DFT results

| crystal | symmetry | system | method | remark | result |
|---|---|---|---|---|---|
| Hf₃Y₂Zn₂ | R3m | Hg(Zn) center (next to 4 Hf, 4 Y and 3 Zn), substituted fraction x = 1/8 | r2SCAN | - | energy of substitution -0.01 eV |
| N₅NbTi₂Zr₂ | R3m | Zr(Nb)⁰ center, 40 atoms/cell | PBEsol | doubtful: the cells may differ in a second way, such as a distortion that only some of them made, so their differences needn't come from the stated change | electronic density of states near the Fermi level (within about 0.4 eV) 0.369 states/eV per atom |
| BiN₂Sc₄Sn | P6̄m2 | - | r2SCAN | - | unit-cell parameter a 3.340 Å; unit-cell parameter c 14.35 Å |
| MoS₈TiW₂ | Pmm2 | O(S) center (next to 2 Mo and 1 W), substituted fraction x = 1/32 | r2SCAN+D3(BJ) | - | energy of substitution -0.98 eV |
| Cu₄Pt₃ | C2/m | (100) facet, film thickness 10.4 Å | r2SCAN | - | electronic density of states near the Fermi level (within about 0.2 eV) 0.569 states/eV per atom |
| Mo₁₃W₂ | P1̄ | (110) facet, film thickness 8.4 Å | r2SCAN | - | theoretical band gap 0.00 eV |
| MgRhPdGa | F-43m | - | HSE06 | - | electronic density of states near the Fermi level (within about 0.4 eV) 0.315 states/eV per atom |
| Al₈CuMoTa | Cm | Vac(Al)⁰ center (next to 8 Al, 2 Mo and 2 Ta), pure-element reservoirs, 33-atom supercell | HSE06 | doubtful: it includes the strain energy of another functional's geometry | ΔE_f 2.17 eV |